Q: What does PBE0-D3(BJ) give for the gas-phase reaction YF3 → YF2 + F?
A: The interatomic distance from yttrium to the fluorine atom of the leaving ligand in the reactant is 1.991 Å, the total Wiberg-Mayer bond index to the leaving ligand is 0.75, the relaxed force constant of the breaking bond is 302 N/m, the Q_Bader(L), L = leaving ligand, reactant geometry is -0.78 e and the vertical bond dissociation energy, electronic energy only is 637 kJ/mol.